{"compound": "otherwise H-passivated Si(110) surface", "system": "reaction GeH4(g) → GeH3* + H* (dissociative adsorption) at two bonded surface atoms (bare Si and bare Si), slab model with a 1.25 nm² lateral cell", "method": "RPBE//r2SCAN+rVV10", "remark": "r2SCAN+rVV10 missed its lab check on barriers", "activation barrier (from the adsorbed state) [eV]": 0.41, "transition-state energy (relative to the separated reactants) [eV]": 0.52, "reverse barrier [eV]": 2.30, "overall barrier (largest rise from any state to a later one) [eV]": 0.52}